Simulation summary

La4Y2O9 in R3, rhombohedral, +1% biaxial strain parallel to (0001), zero out-of-plane strain by DFT-PBE => CBM effective mass 1.13 mₑ
Mo4S7Se in P3m1 by GFN1-xTB (tight binding) (remark: doubtful: it relaxed to a cell whose proportions differ from the given one's by over 8%; without LO-TO splitting) => highest phonon wavenumber at q = 0 (without LO–TO splitting) 404 1/cm
Ge3C in P3m1, trigonal, +2.4% isotropic strain within the (10-10) plane by GFN1-xTB (tight binding) => volume per atom 18.9 Å3/atom
PbZnSiS4 in R3m, rhombohedral by PBE+D3(BJ) => volume per atom 22.2 Å3/atom
SnSeTe, atomically thin sheet by DFT-PBE => N(E) within ~0.2 eV of EF 0.630 states/eV per atom
AgAu3O8 in Amm2 by TPSS => N(E) within ~0.4 eV of EF 0.282 states/eV per atom
Ge3Si5 in P3m1, trigonal, -3% biaxial strain parallel to (0001), zero out-of-plane strain by GFN1-xTB (tight binding) => elastic strain energy 27.72 meV per atom, mean in-plane stress (negative in compression) -6.987 GPa
2H-carborundum in P63mc, hexagonal by HSE06@PBE => computed band gap 3.22 eV; vs experiment: band gap 3.3 eV (2H, 298 K, indirect, approximate)